Calculated properties

V_O near the interface of orthorhombic Hf₀.₅Zr₀.₅O₂ with its (100) face on amorphous Al₂O₃, 5.9 Å into the orthorhombic Hf0.5Zr0.5O2 from interface 1, total charge 0, reaction: among the atoms of the O vacancy + H2, a step that breaks Zr-H and Hf-H and forms Hf-H by HSE06 (remark: one path at one site in one model; the start was held apart, and is no minimum; not checked against measurements) → EIS − E(site⁰) − E(H₂, gas) -0.26 eV
an O vacancy near the interface of SiO2 on 4H-SiC(11-20), 5.0 Å into the amorphous SiO2 from interface 1, total charge 0, reaction: Si-Si + H2 → Si-H + H-Si by r2SCAN (remark: one path at one site in one model; not checked against measurements) → EIS − E(site⁰) − E(H₂, gas) 0.12 eV, ETS − E(site⁰) − E(H₂, gas) 2.01 eV, relative energy of the final state (zero: separated neutral site and H₂ gas molecule) -0.98 eV